PtTa (Cmcm), (010) face, film 10.4 angstroms in thickness
functional: DFT-r2SCAN
work function: 3.98 eV

CaYCu2Ge2 (P-3m1), (11-20) surface, 6.3 Å film
functional: DFT-PBEsol
work function: 4.11 eV

PtRh (I4₁/amd), (110) face, film 5.4 angstroms in thickness
functional: HSE12s
work function: 5.27 eV

ordered InP₀.₅Sb₀.₅ (P3̄m1), (101̄0) face, film 3.4 angstroms in thickness
functional: DFT-r2SCAN
work function: 4.61 eV

GaPdMg, (101̄0) slab, ≈8-Å-thick layer, indices in the ordered crystal's lattice basis
functional: DFT-PBEsol
work function: 4.27 eV

Pd₂LaSrAs₂ (P3̄m1), (112̄0) face, film 8.6 angstroms in thickness
functional: mTASK
work function: 3.33 eV

AgY₂Se (Cmcm), (110) face, film 7.8 angstroms in thickness
functional: HSEsol
work function: 2.94 eV

NbWMo2 (F-43m), (110) surface, 9.0 Å film
functional: DFT-r2SCAN
work function: 4.59 eV

Zn₅Pd₂Ir (I4/mmm), (100) face, film 3.9 angstroms in thickness
functional: DFT-PBEsol
work function: 4.34 eV

La2NiAl4Ge2 (I4/mmm), (100) surface, 8.5 Å film
functional: HISS+SOC
work function: 3.56 eV

CuPd₂Pt₃ (P3̄m1), (101̄0) face, film 9.4 angstroms in thickness
functional: DFT-r2SCAN
work function: 5.19 eV

Sn₄AuCo₂ (R3̄m), (0001) face, film 9.0 angstroms in thickness
functional: SCAN+rVV10
work function: 4.34 eV

ordered FeGa₀.₂Al₀.₈ (P4/mmm), (110) face, film 8.1 angstroms in thickness
functional: DFT-r2SCAN
remark: doubtful
work function: 4.41 eV

Ag₇Pd₅ (C2/m), (100) face, film 6.4 angstroms in thickness
functional: WC
work function: 4.90 eV

InZnAg₂ (I4/mmm), (100) face, film 4.1 angstroms in thickness
functional: r2SCAN+SOC
remark: doubtful
work function: 3.97 eV

AlMnSi (P4/nmm), (001) face, film 17.1 angstroms in thickness
functional: DFT-HSE06
remark: doubtful
work function: 4.51 eV

Al5S8 (F-43m), (001) surface, 9.8 Å film
functional: DFT-PBEsol
work function: 6.08 eV

ZrSHBr, neutral antisite sulfur on the bromine sublattice (S_Br) in a sheet, 48-atom supercell
functional: DFT-r2SCAN
remark: doubtful
work function: 6.97 eV

In₂Ti₄C (I4₁/amd), (001) face, film 12.7 angstroms in thickness
functional: DFT-HSE06
work function: 3.97 eV

AlB2-type zirconium diboride, (101̄1) face, film 6.5 angstroms in thickness
functional: r2SCAN+SOC
work function: 3.96 eV
experimental value: ZrB2 (P6/mmm): work function = 3.67 eV (extrapolated to 0 K; increases linearly with temperature, thermionic emission)

Sr4RhAg2 (C2/m), (110) surface, 4.4 Å film
functional: SOGGA
remark: doubtful
work function: 2.29 eV

InHfSc₂ (P4/mmm), (110) face, film 9.2 angstroms in thickness
functional: DFT-r2SCAN
work function: 3.71 eV

Pd4Au3Al (I4/mmm), (100) surface, 8.2 Å film
functional: DFT-PBEsol
work function: 5.12 eV

In₄ZnCa, (110) slab, ≈13-Å-thick layer, indices in the ordered crystal's lattice basis
functional: DFT-r2SCAN
work function: 3.64 eV